{"compound": "an extra Mo atom in amorphous SiO2", "system": "charge +3, mean over cells' lowest sites", "method": "DFT-r2SCAN", "remark": "a learned potential made the glass", "Bader charge of Mo [e]": 1.96, "net spin moment [μB]": 3}
{"compound": "bare (110)-oriented molybdenum surface", "system": "surface Mo atom (bonded to 10 Mo, and to Cl and B of the adsorbate; 0.1 Å above the adsorbate-free surface's top heavy atom; one of 3 alike) beside intact adsorbed BCl3, θ = 0.89 nm⁻²", "method": "r²SCAN on r²SCAN+rVV10 geometries", "remark": "at best metastable, as a reacted form is lower", "Bader charge of Mo (ground state) [e]": 0.21, "Bader charge of Mo (with the core hole, counting its charge) [e]": -0.23, "range of the initial-state Mo 3d5/2 shifts over the like atoms (highest less lowest) [eV]": 0.16}
{"compound": "(2×2) phase of fcc-site O on Ir(111) at 1/4 ML coverage", "system": "Mo atom (bonded to 5 C and O, and to O of the surface) of intact adsorbed Mo(CO)6, θ = 0.98 nm⁻²", "method": "r²SCAN on r²SCAN+rVV10 geometries", "remark": "partly dissociated, with a bond stretched by over 18%; at best metastable, as a reacted form is lower; a bond of the surface opens", "Bader charge of Mo (ground state) [e]": 1.49, "Bader charge of Mo (with the core hole, counting its charge) [e]": 1.19, "adsorbate's gain of Bader electrons with the core hole (which overstates the charge transfer)": 0.90}
{"compound": "bare TiN(100)", "system": "Mo atom (in ClMoO2; bonded to 2 O and Cl, and to N and Ti of the surface) of the adsorbed product of the step MoO2Cl2 → MoO2Cl* + Cl*, coverage 0.86 per nm²", "method": "r²SCAN on r²SCAN+rVV10 geometries", "remark": "the product may have lower forms", "Bader charge of Mo (ground state) [e]": 1.67, "Bader charge of Mo (with the core hole, counting its charge) [e]": 1.32, "adsorbate's gain of Bader electrons with the core hole (which overstates the charge transfer)": 1.15}